crystal	case	theory	remark	kt² [%]
wurtzite-type GaN with scandium substituted on 33.3% of the cation sites	(0001) epitaxial film, -3% biaxial strain, alloy modeled by one Ga32Sc16N48 SQS	DFT-r2SCAN	not checked against measurements	1.6
magnesium- and titanium-codoped wurtzite GaN, with 8.33% and 8.33% of cation sites occupied, respectively	(0001) epitaxial film, +2% biaxial strain, alloy modeled by one Ga40Mg4Ti4N48 SQS	DFT-PBEsol	not checked against measurements	5.0
w-GaN with Ca at 6.25% of the metal sites and charge-balancing vacancies at 2.08% of the N sites	fully relaxed, single Ga45Ca3N47 SQS	DFT-HSE06	not checked against measurements	3.2
gallium- and lanthanum-codoped wurtzite AlN, with 4.17% and 4.17% of cation sites occupied, respectively	fully relaxed, single Al44Ga2La2N48 SQS	DFT-HSE06	the same calculation in r2SCAN+rVV10 missed its lab check	6.5
w-GaN with 12.5% Zr and 4.17% compensating vacancies on the cation sublattice	fully relaxed, single Ga40Zr6N48 SQS	DFT-PBEsol	not checked against measurements	5.9
wurtzite AlN with Ca on 8.33% of the cation sites and Hf on 8.33% of the cation sites	(0001) film at +3% biaxial strain, one quasi-random Al40Ca4Hf4N48 cell	DFT (LDA)	the same calculation in r2SCAN+rVV10 missed its lab check	26.3
wurtzite-type GaN with lutetium substituted on 16.7% of the cation sites	(0001) epitaxial film, -3% biaxial strain, alloy modeled by one Ga40Lu8N48 SQS	DFT-PBEsol	not checked against measurements	0.8
wurtzite-type Ga0.75Sc0.25N with indium substituted on 2.08% of the cation sites	fully relaxed, single Ga35Sc12InN48 SQS	DFT-PBEsol	not checked against measurements	6.7
wurtzite-type GaN with scandium substituted on 16.7% of the cation sites	(0001) epitaxial film, +2% biaxial strain, alloy modeled by one Ga40Sc8N48 SQS	DFT (LDA)	not checked against measurements	9.0
wurtzite ZnO with Be on 25% of the cation sites	(0001) film at +2% biaxial strain, one quasi-random Zn36Be12O48 cell	DFT-PBEsol	not checked against measurements	9.3
calcium- and hafnium-codoped wurtzite GaN, with 12.5% and 12.5% of cation sites occupied, respectively	fully relaxed, single Ga36Ca6Hf6N48 SQS	DFT-HSE06	not checked against measurements	5.9
wurtzite Al0.67Sc0.33N with Ge on 6.25% of the cation sites and compensating vacancies on 2.08% of the cation sites	stress-free, one quasi-random Al28Sc16Ge3N48 cell	DFT (LDA)	the same calculation in r2SCAN+rVV10 missed its lab check	25.3
wurtzite ZnO with Sc on 4.17% of the cation sites and compensating vacancies on 2.08% of the cation sites	stress-free, one quasi-random Zn45Sc2O48 cell	DFT-HSE06	not checked against measurements; functionals disagree widely	14.1
wurtzite Al0.67Sc0.33N in which Mg replaces 4.17% of the cations and O replaces 4.17% of the anions	fully relaxed, single Al30Sc16Mg2N46O2 SQS	DFT-HSE06	the same calculation in r2SCAN+rVV10 missed its lab check	27.1
wurtzite-type Al0.67Sc0.33N with gadolinium substituted on 16.7% of the cation sites	fully relaxed, single Al24Sc16Gd8N48 SQS	DFT-HSE06	the same calculation in r2SCAN+rVV10 missed its lab check	23.3
zinc- and zirconium-codoped wurtzite AlN, with 16.7% and 16.7% of cation sites occupied, respectively	fully relaxed, single Al32Zn8Zr8N48 SQS	DFT-PBEsol	the same calculation in r2SCAN+rVV10 missed its lab check	13.4